DFT results

| formula | case | theory | remark | E(-1/-2) − E_V, with E_V of Si0.75Ge0.25 [eV] | E_c − E(-1/-2), Si0.75Ge0.25 [eV] | (-1/-2) charge transition level above the VBM of amorphous SiO2 [eV] | (-1/-2) charge transition level below the CBM of amorphous SiO2 [eV] |
|---|---|---|---|---|---|---|---|
| a Si vacancy near the interface of SiO2 on Si0.75Ge0.25(001) strained to Si | 0.9 Å into the Si0.75Ge0.25 from interface 1, at a site bonded to 2 O + 2 Si | HSE06 | one site in one model; one charge is only metastable; the defect moves or rebonds away from this site; includes a wider rearrangement of the stack; its rebonding leaves an atom further out short of a bond; this method missed its lab check | 1.06 | -0.15 | 4.81 | 2.67 |